## indium arsenide (Fm-3m), on the lattice of InSb
r2SCAN+D3(BJ) results
DOS within ~0.2 eV of E_F: 0.728 states/eV per atom
mean Fermi velocity ⟨v_F⟩: 7.006 10⁵ m/s

## TiCo (Pm-3m), -3.6% uniaxial strain along [111], other dimensions held
LDA (VWN) results
DOS within ~0.2 eV of E_F: 1.300 states/eV per atom
mean Fermi velocity ⟨v_F⟩: 3.384 10⁵ m/s